Calculated properties

Q: What does DFT-HSE06 give for AlIn3SbAs3 (Pm)?
A: The enthalpy of formation is -0.36 eV per atom.

Q: What does DFT-PBEsol give for CsHF (C2/m) (+1.5% uniaxial strain parallel to [100])?
A: The lattice parameter along the a axis is 5.922 angstrom, the cell parameter along the b axis is 5.810 angstrom, the mass density is 3.672 g/cm^3, the average nearest-neighbor distance ⟨dNN⟩ is 1.982 angstrom, the shortest H–neighbor distance in the first coordination shell is 0.773 angstrom and the first-shell H bond distance (max.) is 0.773 angstrom.

Task: estimate the DFT-r2SCAN result for CdSiBr6 (R-3).
Answer: me* 0.35 m_0

Task: estimate the DFT-r2SCAN result for gadolinium vanadate (P4/nbm).
Answer: largest on-site spin moment 6.944 μ_B